SmNi₂P₂ [Fmmm] (biaxially strained by +3% in the (001) plane) was studied in PBEsol+SOC, where its electronic density of states near the Fermi level (within about 0.4 eV) equals 1.642 states/eV per atom, its max. atomic spin moment ms equals 5.275 μB and its maximum absolute local orbital moment equals 1.746 μB.

Within LDA, CaFeO2 [C2/m] is found to have an electronic density of states near the Fermi level (within about 0.4 eV) of 0.487 states/eV per atom, a spin polarisation near the Fermi level of -59.71 % and a max. atomic spin moment ms of 2.631 μB.

HfV₃S₃Se₅ [P3m1] was studied in rVV10, where its electronic density of states near the Fermi level (within about 0.4 eV) equals 0.643 states/eV per atom, its spin polarisation near the Fermi level equals 63.20 %, its VRH shear modulus G equals 22.08 GPa, its Hill Young's modulus EH equals 55.44 GPa, its second-order elastic constant C11 equals 101.0 GPa and its second-order elastic constant C12 equals 29.67 GPa.

Within r²SCAN, Cu₂ZnSnSe₂S₂ [Cmm2] is found to have an electronic density of states near the Fermi level (within about 0.4 eV) of 0.151 states/eV per atom, a highest Γ-point phonon frequency of the simulation cell of 306.6 cm⁻¹ and a ΔE_mix vs. P-42m Cu₂ZnSnS₄ and P-42m Cu₂ZnSnSe₄ of 6.620 meV/atom.

Within rMS-RPBEl, TaW₅ [P-1] is found to have an electronic density of states near the Fermi level (within about 0.4 eV) of 0.381 states/eV per atom.

Within GGA-PBEsol, Ga₆N₂P₃As [P3m1] (+3% biaxial strain in (0001), no Poisson relaxation) is found to have an electronic density of states near the Fermi level (within about 0.4 eV) of 0.067 states/eV per atom, a strain energy per atom of 20.29 meV/atom and an average in-plane stress (σxx + σyy)/2 (tensile > 0) of 5.819 GPa.

Within GGA-PBEsol, CrB-type YGe is found to have an electronic density of states near the Fermi level (within about 0.4 eV) of 0.517 states/eV per atom and a highest Γ-point phonon frequency of the simulation cell of 213.2 cm⁻¹.

Within AM05, Al₂Sn₂Se₃S [Fmm2] is found to have an electronic density of states near the Fermi level (within about 0.4 eV) of 0.278 states/eV per atom and a ΔE_mix vs. I4/mcm AlSnS₂ and I4/mcm AlSnSe₂ of -0.312 meV/atom.